Calculated properties

Task: estimate the r²SCAN result for Cu5SiSb (space group P4/mmm).
Answer: Drude plasma energy ħΩ_p 6.71 eV, rms Fermi velocity ⟨v_F²⟩^(1/2) 10.4 ×10⁵ m/s, product of electrical resistivity ρ and carrier mean free path λ 11.5 ×10⁻¹⁶ Ω m², minimum plasma frequency 5.01 eV, ω$_p$,max 7.42 eV and ρλ along the most favorable axis 9.50 ×10⁻¹⁶ Ω m²